{"compound": "monoclinic Rb5Pd2Cl9", "space_group": "P2/m, no. 10", "method": "r2SCAN+rVV10", "formation enthalpy [eV per atom]": -1.68}
{"compound": "tetragonal FeCoRh3Sn", "space_group": "I4/mmm, no. 139", "method": "r2SCAN", "average volume per atom [Å^3/atom]": 14.3}
{"compound": "TlCu2O4", "space_group": "I41/a", "method": "PBE", "net spin moment [Bohr magnetons per atom]": 0.00}
{"compound": "cubic sodium", "space_group": "Im-3m, no. 229", "method": "r2SCAN", "formation enthalpy [eV per atom]": 0.00}
{"compound": "Sr2Pt2InH", "space_group": "Cc", "system": "no spin", "method": "r2SCAN", "average volume per atom [Å^3/atom]": 22.2}
{"compound": "monoclinic MnBO3", "space_group": "C2/c, no. 15", "method": "r2SCAN+U", "net spin moment [Bohr magnetons per atom]": 0.80}
{"compound": "Na2CaAl6", "space_group": "P-3m1", "method": "r2SCAN", "calculated band-gap energy [eV]": 0.00}
{"compound": "triclinic Pb2HfMoO6", "space_group": "P-1, no. 2", "method": "r2SCAN+U", "formation enthalpy [eV per atom]": -2.28}
{"compound": "rhombohedral Tl3VF6", "space_group": "R-3m, no. 166", "method": "r2SCAN+U", "formation enthalpy [eV per atom]": -2.47}
{"compound": "rhombohedral PdTiF6", "space_group": "R-3, no. 148", "method": "PBE", "calculated band-gap energy [eV]": 1.33}
{"compound": "MgAg2In", "space_group": "Fm-3m", "method": "r2SCAN", "average volume per atom [Å^3/atom]": 18.7}
{"compound": "monoclinic Mg2VO3", "space_group": "C2/m, no. 12", "method": "r2SCAN", "average volume per atom [Å^3/atom]": 9.5}